Calculated properties

Q: What does r2SCAN-D4//ωB97X-D3(BJ) give for the reactant complex of the gas-phase ligand exchange Ir(acac)(CO)2 + AlH3 → IrH(CO)2 + AlH2(acac) (singlet; acac: acetylacetonate) (remark: not checked against measurements)?
A: The ΔH(298 K) relative to separated reactants is -68.8 kJ mol⁻¹.

Task: estimate the r2SCAN-D4//ωB97X-D3(BJ) result for an intermediate of the gas-phase abstraction MoO2I2 + SiH3 → MoO2I + SiH3I (doublet, with both the old and the new bonds, off the path) (remark: not checked against measurements).
Answer: ΔH(298 K) relative to separated reactants -64.3 kJ mol⁻¹

Q: What does PBE0-D3(BJ)//ωB97X-D3(BJ) give for the product complex of the gas-phase ligand exchange Pt(CH3)3Cp + AlH3 → PtH(CH3)3 + AlH2Cp (singlet) (remark: not checked against measurements)?
A: The ΔH(298 K) relative to separated reactants is -150.2 kJ mol⁻¹.

Task: estimate the PBE0-D3(BJ)//ωB97X-D3(BJ) result for the reactant-side complex along the gas-phase abstraction path from WF6 + SiH3 to WF5 + SiH3F (total electron spin 1/2) (remark: not checked against measurements; strong spin-orbit coupling is left out).
Answer: ΔH(298 K) relative to separated reactants -1.3 kJ mol⁻¹

Task: estimate the PW6B95-D3(BJ)//ωB97X-D3(BJ) result for the reactant complex of the gas-phase reaction Hf(CH3O)3Cp + SiH3OH → Hf(OSiH3)(CH3O)2Cp + CH3OH (singlet; second reactant: a molecular model of a lone silanol, in its smallest model; surface modeled: silica) (remark: not checked against measurements).
Answer: ΔH(298 K) relative to separated reactants -48.4 kJ mol⁻¹

Q: What does r2SCAN-D4//ωB97X-D3(BJ) give for the reactant complex of the gas-phase ligand exchange Cu(Me-amd) + SiH3N(CH3)2 → Cu(N(CH3)2) + SiH3N(C(CH3)(NCH3))(CH3) (singlet; Me-amd: N,N'-dimethylacetamidinate) (remark: not checked against measurements)?
A: The ΔH(298 K) relative to separated reactants is -139.5 kJ mol⁻¹.

Task: estimate the PW6B95-D3(BJ)//ωB97X-D3(BJ) result for the reactant complex of the gas-phase ligand exchange MoF6 + Al(C2H5)3 → Mo(C2H5)F5 + Al(C2H5)2F (singlet) (remark: not checked against measurements).
Answer: ΔH(298 K) relative to separated reactants -32.0 kJ mol⁻¹

Q: What does r2SCAN-D4//ωB97X-D3(BJ) give for the reactant complex for gas-phase oxidative addition of NH3 to W(CO)5 to give WH(NH2)(CO)5 (spin multiplicity 1) (remark: not checked against measurements)?
A: The ΔH(298 K) relative to separated reactants is -136.7 kJ mol⁻¹.

Q: What does r2SCAN-D4//ωB97X-D3(BJ) give for the reactant complex of the gas-phase protolysis MoOCl4 + (CH3)3CNH2 → MoO((CH3)3CNH)Cl3 + HCl (spin multiplicity 1) (remark: not checked against measurements)?
A: The ΔH(298 K) relative to separated reactants is -84.6 kJ mol⁻¹.

Q: What does PBE0-D3(BJ)//ωB97X-D3(BJ) give for the reactant complex of the gas-phase protolysis MoH2Cp2 + HCOOH → MoH(HCOO)Cp2 + H2 (spin multiplicity 1) (remark: not checked against measurements)?
A: The ΔH(298 K) relative to separated reactants is -40.9 kJ mol⁻¹.

Task: estimate the PW6B95-D3(BJ)//ωB97X-D3(BJ) result for the precursor complex in the gas-phase ligand metathesis of Ga(CH3)3 with SiH3N(CH3)2 yielding Ga(N(CH3)2)(CH3)2 and SiH3CH3 (spin multiplicity 1) (remark: not checked against measurements).
Answer: ΔH(298 K) relative to separated reactants -61.9 kJ mol⁻¹

Q: What does ωB97M-V//ωB97X-D3(BJ) give for the product-side complex along the gas-phase abstraction path from MoOF4 + CH3 to MoOF3 + CH3F (total electron spin 1/2) (remark: not checked against measurements)?
A: The ΔH(298 K) relative to separated reactants is -115.4 kJ mol⁻¹.

Q: What does r2SCAN-D4//ωB97X-D3(BJ) give for the product complex of the gas-phase ligand exchange In(CH3)3 + BCl3 → In(CH3)2Cl + BCl2CH3 (singlet) (remark: not checked against measurements)?
A: The ΔH(298 K) relative to separated reactants is -154.5 kJ mol⁻¹.

Task: estimate the PBE0-D3(BJ)//ωB97X-D3(BJ) result for the gas-phase NbBr5···Al(CH3)2Cl adduct formed prior to ligand exchange to NbBr4Cl and Al(CH3)2Br (spin multiplicity 1) (remark: not checked against measurements).
Answer: ΔH(298 K) relative to separated reactants -38.3 kJ mol⁻¹

Q: What does PBE0-D3(BJ)//ωB97X-D3(BJ) give for the reactant complex of the gas-phase reaction Si(CH3)3(N(CH3)2) + Si(OH)(CH3)(OSiH3)2 → Si(CH3)(OSiH3)2(OSi(CH3)3) + HN(CH3)2 (singlet; second reactant: a molecular model of a silanol beside a methyl; surface modeled: a low-k organosilicate) (remark: not checked against measurements)?
A: The ΔH(298 K) relative to separated reactants is -52.3 kJ mol⁻¹.

Q: What does PW6B95-D3(BJ)//ωB97X-D3(BJ) give for the product complex of the gas-phase reaction SiCl3(CH2CH2CH3) + Si(NH2)4 → Si(NH2)3(NHSiCl2(CH2CH2CH3)) + HCl (singlet; second reactant: a molecular model of an amino group; surface modeled: silicon nitride) (remark: not checked against measurements)?
A: The ΔH(298 K) relative to separated reactants is -25.3 kJ mol⁻¹.